## p(2×2)-reconstructed Si(100) slab (initially adsorbate-free, tilted dimers) with F added at a surface density of 5.1 nm⁻², recoil ejection of F from the surface, F knocked outward at 0° to the surface normal, no atom higher, 1 F-Si bond to the substrate, 1.18 nm² supercell at 0 K
r²SCAN+rVV10 on r²SCAN geometries results
remark: the same calculation in r2SCAN missed its lab check on differences between elements' cohesive energies
energy to remove a neutral F atom to infinity without relaxation: 5.76 eV